Calculated properties

Calculations on W3TaSi8 [P2/m] with DFT-r2SCAN yield a density ρ of 9.683 g cm⁻³, a mean nearest-neighbour distance of 2.618 Å, an a-axis lattice constant of 4.555 Å, a unit-cell edge length b of 4.561 Å, a unit cell dimension c of 7.901 Å and an angle β between the conventional lattice vectors a and c of 90.13 deg.